DFT results

Within HSE06 on r²SCAN geometries, an O atom (bonded to 1 In and 2 Ga; 3.26 Å from the defect) at an O vacancy (charge +2; the missing O was bonded to 1 In, 2 Ga and 1 Zn; nearest metals Zn at 2.2 Å, Ga at 2.3 Å, Ga at 2.3 Å, In at 2.5 Å and Ga at 3.3 Å) in In-Ga-Zn oxide (amorphous, 2:3:1 metal atomic ratio) (remark: such values missed their lab check; a learned potential made the glass; includes a lasting rearrangement of the glass) is found to have a ¹⁷O C_Q of 5.40 MHz.
Within RPBE//r²SCAN+rVV10, the reaction Ga* + F* + Zn(C2H5)2(g) → Ga(C2H5)* + ZnF(C2H5)(g) at a top Ga atom (originally bonded to 3 N and 3 F) on F-covered GaN(0001) having three F atoms for each four uppermost Ga (1.40 nm² supercell) (remark: not checked against measurements; the polar slab has an unscreened field) is found to have a reaction energy for uptake of the ligand of -0.07 eV.
Within LAK on r²SCAN geometries, Be-substituted 4H-SiC (P63mc, 2.78% of C atoms replaced, dopant density 1.3×10²¹ cm⁻³) (r2SCAN cell dimensions of the dopant-free crystal, periodic neutral dopants, k site 4-fold coordinated by Si, local point group 3m, spin-orbit effects excluded) (remark: not checked against measurements; another form is close in energy, and other methods may prefer it; the valence band edge is ill-defined) is found to have a dopant-induced shift ΔE of the lowest-lying sublevel of the majority-spin valence-band edge of -0.175 eV, a spectral weight, lowest split VBM level (majority spin) of 67 %, a majority-spin VB edge shift (doped − undoped), second-lowest split level of 0.835 eV and a majority-spin spectral weight of the second-lowest level of the split valence band edge of 28 %.
the Si-Si bond oxidation step with ClO⁻(aq) for SiF2-Si on a (100)-like edge of a ten-atom cage cluster cut from bulk Si and terminated with H (single-step oxidation in 1 M etchant, 3 extra water molecules treated explicitly) was studied in ωB97M-V/SMD//B3LYP-D4 (remark: this method missed its lab check; rough, as its top isn't a saddle; only the oxidant's O transfer was searched, and its Cl transfer may be much faster), where its ΔG‡ at 25 °C (maximum rise in G from the reactants or any prior minimum) equals 32.7 kJ mol⁻¹ and its common logarithm of the transition-state theory (TST) rate per bond per second in 1 molar etchant at 25 °C equals 7.1.
Within DFT (r2SCAN), La-doped wurtzite ZnO with La on 12.5% of cation sites and charge-compensating vacancies on 6.25% of cation sites (zero stress, single Zn39La6O48 SQS, homogeneous polarization switching via the nonpolar h-BN-like phase) (remark: not checked against measurements) is found to have an energy barrier to polarisation reversal, ΔEb of 148.3 meV per formula unit, an end-point energy difference of the switching path (final minus initial) at fixed dopant arrangement of 24.3 meV per formula unit and a Ps = ΔP/2 along the c axis of 82.5 μC cm⁻².
Within rev-vdW-DF2, the band of the rock of NH2 bonded to Si (3 modes per cell) at the reacting site before the step N-H* + SiPh(OMe)3 → N-SiPh(OMe)2* + MeOH on β-Si3N4(0001) with NH2 and NH coverages of 6.0 and 6.0 nm⁻² (1.5 nm² surface cell) (remark: not checked against measurements) is found to have an infrared band strength per cell for out-of-plane polarisation of 3.7 km/mol.
Within LAK ΔSCF on r²SCAN geometries, an O atom (bonded to 2 Ti at 1.92 to 1.94 Å and 1 Hf at 2.10 Å; bonded to the added Ti; 2.0 Å into the monoclinic HfO2(010) from the electrode's outer plane) at Ti on Hf's site (2.9 Å into the monoclinic HfO2(010) from the electrode's outer plane) in a stack of monoclinic HfO2(010) sandwiched between TiN(001) electrodes with an excess of 7.5 O atoms/nm² (remark: atoms' shifts narrowly missed their lab check; one small model of the interface) is found to have a ΔEB(O 1s) relative to the same atom in the defect-free system of 0.04 eV.
Random substitution of molybdenum by zinc in Mo (molybdenum) [Im-3m, No. 229] (mean over directions with stationary atoms, 3.0 defects for every 100 sites of the host lattice) was studied in PBEsol + Kubo-Greenwood, where its electrical resistivity in the T → 0 limit equals 18.9 micro-ohm cm and its residual resistivity per unit defect concentration equals 6.3 μΩ cm per % of sites.
Within hybrid DFT (HSE06), a Zn substitutional on Al in Al8SbAs7 [F-43m, No. 216] (ordered alloy, 16e site, 3 As + 1 Sb neighbours at a mean 2.49 Å) is found to have a r_min(Zn–As), charge state q = 0 of 2.42 Å, a Zn off-site displacement, q = 0 of 0.16 Å, a r_min(Zn–As), charge state q = -1 of 2.46 Å and a Zn off-site displacement, q = -1 of 0.04 Å.
the reaction SiH3CH3* → SiH2CH3* + H* on Ni/Si-terminated NiSi(111) with 1.9 dmap (1-dimethylamino-2-propoxide) per nm² preadsorbed (1.54 nm² cell, dmap: 1-dimethylamino-2-propoxide) was studied in harmonic transition-state theory on optB88-vdW//rev-vdW-DF2 (remark: the same calculation in rev-vdW-DF2 missed its lab check on clean surfaces' barriers; the layer rearranges into a lower form than its reference; the layer has a lower arrangement that the search missed; the saddle has no imaginary mode on a rigid slab; the barrier may be too low, as DFT didn't follow the whole path), where its log10 of the reverse reaction rate per site in s⁻¹ at unit coverages and 300 °C equals 1.0.
The etch step ClF3(g) → ClF2 (on 1 Al and 1 O) + F (on 1 Al) (ClF3 breaking its Cl-F bond) on pristine amorphous Al2O3 (cell area 1.11 nm²) was studied in r²SCAN+rVV10 (remark: a lower product lies off this path; one patch of a glass that a learned potential made), where its ZPE correction to the reaction energy (separated reactants → product) equals 0.04 eV.
atomic I on Ni2Si(100) (δ phase, axes b < a < c, Ni-terminated) precovered with 5.7 Cl per square nanometre (supercell area of 1.05 nm²) was studied in optB88-vdW//rev-vdW-DF2 (remark: the same calculation in rev-vdW-DF2 missed its lab check on clean surfaces), where its adsorption energy, with more negative values meaning stronger binding equals -2.66 eV and its weakening of adsorption relative to the clean surface (positive if weaker) equals 0.40 eV.
Within DD-PBE0 on HSE06 geometries, an O-site vacancy complexed with a Ge substitutional on Y in cubic yttrium oxide [Ia-3, No. 206] (charge 0, spin 1/2, on the Y site with 6 O at a mean 2.28 Å, about C1 symmetry, nucleus: Y with 5 O at 2.16 to 2.35 Å, 3.68 Å from the atom with the most spin) (remark: this charge is never the stable one) is found to have a Voronoi spin population of the atom of 0.058 electrons.
Within r²SCAN with HSE06 band edges, an interstitial Au atom in zircon-type hafnium silicate (at the chemical-potential limit giving the lowest formation energy, Δμ(Au) = 0 eV (elemental reference)) (remark: a lower state may be missing; an unsure finite-size correction; not checked against measurements) is found to have a formation energy at the VBM for charge state +3 of 0.74 eV.
Within HISS, a vacant Si site near the boundary between Si3N4 and a Si(111) substrate (7.0 Å into Si from interface 1, 4-fold Si-coordinated site) (remark: one site in one model; shallow levels aren't counted) is found to have a ground-state charge state in the p-type limit (EF at the Si VBM) of 2 e and a q(EF = EC), Si of -1 e.
Within harmonic transition-state theory on RPBE//rev-vdW-DF2, the reaction (CH3)2NNH2* → CH3N(CH2)NH2* + H* on Ru(0001) precovered with 1.3 PhEt per nm² (1.59 nm² cell, PhEt: ethylbenzene) (remark: may be too fast, as any rise to the separated fragments isn't counted) is found to have a log10 kf(200 °C) in s⁻¹ of 1.0, a log10 kf(300 °C) in s⁻¹ of 3.0 and a log10 kf(400 °C) in s⁻¹ of 4.5.
Within DFT (r2SCAN), an Au substitutional on Zr in monoclinic zirconia [P2_1/c, No. 14] (total magnetic moment 1 μB for q = -4 and 0 μB for q = -5) (remark: it has rearranged away from the named sites; one charge is never the lowest (negative U); an unsure charge correction; the host also self-traps holes; such values missed their lab check) is found to have an emission FWHM at 0 K for hole capture in charge state -5 of 0.43 eV.
Within r²SCAN-D4//ωB97X-D3(BJ), gaseous Pt(NH2)F5 (remark: the singlet is spin-contaminated, so the true gap may be twice this; strong spin-orbit coupling is left out) is found to have an energy of the singlet state with respect to the triplet state of 6.9 kJ mol⁻¹.
Within r²SCAN+rVV10, a loss peak (mostly the O-H stretch of weakly hydrogen-bonded OH bonded to Si; the higher in wavenumber of 2 such) in the infrared difference spectrum (after less before, reacting groups only, field normal to the surface, 20 cm-1 line width) of the step O-H* + HfCp2Cl2 → O-Hf(C5H5)2Cl* + HCl on SiO2(101) (α-cristobalite, 4.9 single silanols/nm²) (1.6 nm² surface cell) (remark: such values missed their lab check in r2SCAN+rVV10; the product may have lower forms) is found to have a ν̃_harm of 3772 cm^-1.
Within r²SCAN+rVV10, a single Al adatom on Cu(110) under 3% of biaxial tension (remark: the adatom is metastable, as it's lower once it enters or rearranges the surface) is found to have a shortest distance to an Cu atom at the most stable adsorption site of 2.38 Å, a height above the topmost atom of the clean surface at the most stable adsorption site of 1.15 Å, a Bader charge at the most stable site of 0.97 e and an adatom spin moment magnitude (Hirshfeld) at the preferred adsorption site of 0.00 μ_B.
Iridium impurity atoms dissolved in MoP (molybdenum phosphide) [P-6m2, No. 187] (element-rich limits at μi = μi(pure element) or where a vacancy formation energy reaches zero, other compounds neglected) was studied in optB86b-vdW on r²SCAN geometries (remark: the same calculation in r2SCAN missed its lab check; this route is in doubt), where its Mo-rich equilibrium activation enthalpy of diffusion via V_Mo, with its most stable site as the zero of energy equals 5.83 eV, its equilibrium activation energy Q for diffusion via P vacancies in the Mo-rich limit, measured from its lowest-energy site equals 3.92 eV, its equilibrium activation energy Q for diffusion via Mo vacancies in the P-rich limit, measured from its lowest-energy site equals 4.46 eV and its P-rich equilibrium activation enthalpy of diffusion via V_P, with its most stable site as the zero of energy equals 8.04 eV.
Within r²SCAN+rVV10, a (110) superlattice of perovskite BaTiO3 and BaZrO3 (3 and 1 cation planes in turn, stress-free, space group Pmm2) (remark: not checked against measurements) is found to have a VBM O fraction of 0.99, a fractional contribution of titanium to the conduction band edge of 0.89 and a fractional contribution of zirconium to the conduction band edge of 0.07.
a shorted FeCAP made of (001)-oriented Pca21 Hf0.5Zr0.5O2 and Mo(110) electrodes (8 cation planes thick, ordered alloy, bcc Mo strained to fit the film, abrupt single-domain model, polarization counted from cubic fluorite, with 1 O added for each outermost cation at its top interface, polarized away from the top interface) was studied in r²SCAN+rVV10 (remark: not checked against measurements), where its out-of-plane electric field E_film (negative if opposed to the polarization P) equals -2.4 MV/cm.
Within DD-RSH-CAM, Pd on Zn's site in ZnTe [F-43m] is found to have a r_min(Pd–Te), charge state q = +1 of 2.60 Å, a Pd off-site displacement, q = +1 of 0.09 Å, a r_min(Pd–Te), charge state q = 0 of 2.61 Å, a Pd off-site displacement, q = 0 of 0.17 Å, a r_min(Pd–Te), charge state q = -1 of 2.62 Å and a Pd off-site displacement, q = -1 of 0.04 Å.
Within DFT-LDA, sodium and gallium co-doped ZnO, rocksalt phase, at 8.33% and 8.33% of the cation sites, respectively (fully relaxed Zn40Na4Ga4O48 supercell, one special quasi-random structure) (remark: the same calculation in r2SCAN+rVV10 missed its lab check) is found to have an energy relative to the wurtzite phase of 115.1 meV per formula unit.
ZrO2 (polar orthorhombic Pca2₁) doped with Sc on 12.5% of the cation sublattice and charge-balanced by vacancies on 3.12% of O sites (one Zr28Sc4O62 quasi-random supercell as a single-domain (111) film, equibiaxial strain of 0%, Voigt axes set with 1 on the long axis and 3 on the polarization vector counted from the fluorite structure) was studied in DFT-LDA (remark: not checked against measurements; the polar phase is strongly distorted; functionals disagree widely), where its piezoelectric strain coefficient d33,f of a clamped thin film, normal to the film plane equals 5.03 pm/V.
the aqueous equilibrium [Al(C2H4NO2)2(H2O)2]⁺ + C2H4NO2⁻ ⇌ [Al(C2H4NO2)3] + 2 H2O (ligand, in any protonation state: glycinate) was studied in ωB97M-V/SMD//B3LYP-D4 with 12 explicit outer waters (remark: this method missed its lab check; the method's mean absolute error on like measurements is 2.5 log units), where its log stability constant (log₁₀ K) at 25 °C equals 3.5 and its standard reaction Gibbs energy at 25 °C equals -19.9 kJ mol⁻¹.
Within DFT (r2SCAN), GaN in the zinc blende structure with magnesium occupying 18.8% of the cation sites and compensating vacancies at 6.25% of the nitrogen sites (fully relaxed Ga39Mg9N45 supercell, one special quasi-random structure) (remark: not checked against measurements) is found to have a cell parameter a of 4.566 Å.
Within r²SCAN ΔSCF on r²SCAN+rVV10 geometries, a C atom (in C2H6N; bonded to 3 H and N; one of 2 alike) of reacted HfCp(NMe2)3 (split into C9H17HfN2 (on O) and C2H6N (on Sn)) on bare SnO2 rutile (110) surface (adsorbed at a surface density of 0.78 × 10¹⁴ per cm²) (remark: its lab check passed, but had no case like this; other products may be lower) is found to have a binding energy Eb of the carbon 1s level with respect to the vacuum level of the surface without adsorbates (calibrated to one measured line) of 290.98 eV.
A Cd substitutional on B in Al7BN8 [Cm, No. 8] (ordered alloy) was studied in DD-RSH-CAM (remark: a charge may not be stable; the carriers may be the host's own; this method missed its lab check), where its (-/3-) defect level above the top of the valence band equals 5.65 eV and its (-/3-) defect level below the bottom of the conduction band equals 0.25 eV.
Substitutional P on the Si site at the C core of the basal 90° Shockley partial dislocation in SiC (silicon carbide) [P6_3mc, No. 186] (4H polytype, Burgers vector 1/3⟨1-100⟩, line along ⟨11-20⟩, glide plane (0001), core structure: glide set, with the single-period reconstruction, one defect per 12.3 Å of line) was studied in DFT (r2SCAN), where its distance between phosphorus and its closest atom in the bulk, charge +1 equals 1.82 Å and its Lowdin charge of P, bulk defect in charge state +1 equals 1.30 e.
the decomposition step of surface-bound cyclic CH2CH2CH2CH2CH2CH2CH2CH to cyclic CH2CH2CH2CH2CH2CH2CHCH plus adsorbed H on Rh(100) was studied in RPBE//rev-vdW-DF2 (remark: not checked against measurements), where its reaction energy for separately adsorbed reactants and products equals -0.54 eV.